{"compound": "Ca2PdPtO6", "space_group": "P312, trigonal", "method": "optB88-vdW", "remark": "doubtful: it includes the strain energy of another functional's geometry", "energy relative to the composition-weighted average of CaPdO3 and CaPtO3 in their P6322 forms [meV/atom]": -2.607}